First-principles data

When Cr2Ru3Sn [P4/mmm] (on the lattice of Cr2Ru3Al) is calculated with optB88-vdW+SOC, the magnetization M is 0.44 μB/atom.
When Ba2SrRu3O9 [R-3m] (under 1.5 GPa) is calculated with DFT (r2SCAN), the ΔV/V0 is -1.188 %.
When Ce2HfO6 [P-3m1] (-3% uniaxial deformation along [0001]) is calculated with DFT (LDA), the volume per atom is 11.9 Å³ per atom.
We ran DFT (LDA) on CaCoNiGe2 [I-4m2] (remark: doubtful) and found that its ΔEf is -0.58 eV atom⁻¹.
When MgZrPdCd [F-43m] is calculated with PET-OMat-S (machine-learned potential), the volume per atom is 19.2 Å³ per atom.
When MgWN2 [P63/mmc] is calculated with DFT (LDA), the harmonic average of the effective mass of holes over crystal directions is 0.364 m₀.
We ran DFT (r2SCAN) on La8IrRuZn6 [Cmmm] (under 3 GPa) and found that its a-axis length is 7.269 angstrom, its b-axis lattice constant is 14.65 angstrom, its unit-cell edge length c is 7.262 angstrom, its mass density is 7.713 g cm⁻³, its mean nearest-neighbour (NN) spacing is 3.127 angstrom and its shortest Ru–X distance (X in the first shell) is 3.117 angstrom.
We ran hybrid DFT (HSE06) on CaAgBi [P-6m2] (in the CaAgSb lattice) and found that its density of electronic states g(E) within roughly 0.2 eV on either side of the Fermi level is 0.190 states/eV per atom.